Task: estimate the PET-MAD-S 1.6 (machine-learned potential) result for Y<sub>2</sub>ScInN<sub>4</sub> (yttrium scandium indium nitride) in R3m.
Answer: modulus of rigidity (Hill average) 104.0 GPa, Young's modulus (Voigt–Reuss–Hill average) 258.2 GPa, C<sub>11</sub> 322.4 GPa, C<sub>12</sub> 95.15 GPa, C<sub>13</sub> 80.88 GPa and C<sub>33</sub> 339.6 GPa